First-principles data

Q: What does r²SCAN with semicore states give for a Ga atom (bonded to 4 O at 1.76 to 1.93 Å) in amorphous InGaZnO4 of low density (5.53 g/cm³) (defect-free, quenched sample 7) (remark: such values missed their lab check; a learned potential made the glass)?
A: The nuclear quadrupole coupling constant C_Q of ⁷¹Ga is -29.8 MHz.